TaFe₂Ni₂Zn (space group P-4m2) (2 + 2 superlattice) was studied in DFT (PBEsol), where its ΔHf equals -0.17 eV atom⁻¹.
Within DFT-LDA, BaIrS2 (space group Cmcm) is found to have a volume of 23.2 Å³/atom.
NbAu3Zn2 (space group P4/mmm) was studied in DFT-LDA, where its DOS near EF (about ±0.4 eV) equals 0.431 states/eV per atom.
Pd₃Pt₃Cu₄ (space group P2/c) (2 + 2 superlattice) was studied in DFT (PBEsol), where its ΔHf equals -0.05 eV atom⁻¹.
Nb₂Ru₄TiAl (space group P4/mmm) (1 + 1 superlattice) was studied in r2SCAN meta-GGA, where its density ρ equals 9.300 g cm⁻³, its average nearest-neighbor distance ⟨dNN⟩ equals 2.679 Å, its unit cell dimension a equals 4.374 Å, its c equals 6.207 Å, its average nearest-neighbor distance around Al (CN = 8) equals 2.677 Å and its average nearest-neighbor distance around Ti (CN = 8) equals 2.686 Å.
Within vdW-DF-cx, ordered Al₀.₅Ga₀.₅N (space group P3m1) (1 + 1 superlattice) is found to have a theoretical Eg of 2.79 eV.
Within HSE12s, CsGdSe₂ (space group R-3m) is found to have a net magnetic moment μ of 1.75 μB/atom.
CaGeN (space group P4/nmm) was studied in HSE06 hybrid DFT, where its DOS near EF (about ±0.4 eV) equals 0.139 states/eV per atom, its arithmetic mean of the Voigt and Reuss shear moduli equals 56.47 GPa, its polycrystalline Young's modulus (Hill) equals 139.9 GPa, its stiffness matrix element C11 equals 128.7 GPa, its stiffness matrix element C12 equals 65.53 GPa and its stiffness matrix element C13 equals 38.55 GPa.
Within HSE06 hybrid DFT, Mo₂Ag₂CuAl₃ (space group P4mm) is found to have a theoretical Eg of 0.00 eV.
Within TPSS, Ti2RuIr (space group Fm-3m) (remark: doubtful: it includes the strain energy of another functional's geometry) is found to have a ΔHf of -0.79 eV atom⁻¹.
CaMgCu2 (space group P4/mmm) was studied in HSE06 hybrid DFT, where its theoretical Eg equals 0.00 eV.
chalcopyrite copper aluminum telluride was studied in HSE06 hybrid DFT, where its me* equals 0.14 mₑ.
LaPdGa₂Ge (space group Imm2) was studied in SevenNet-0 (machine-learned potential), where its volume equals 20.1 Å³/atom.
Within DFT (PBEsol), ScAgCuGa (space group F-43m) is found to have a theoretical Eg of 0.00 eV.
Within DFT-LDA, WFePt₂ (space group P4/mmm) (remark: doubtful) is found to have a MAE (positive for easy axis) of 0.244 meV per atom and a Ku of 2.802 MJ/m³.
YAuCd (space group P4/mmm) was studied in PET-OMat-S (machine-learned potential), where its ΔHf equals -0.57 eV atom⁻¹.